Computed values

With DFT (r2SCAN), we obtain for ZnSn2O3 in Pmn21, No. 31 a conduction-band effective mass of 0.44 m_e.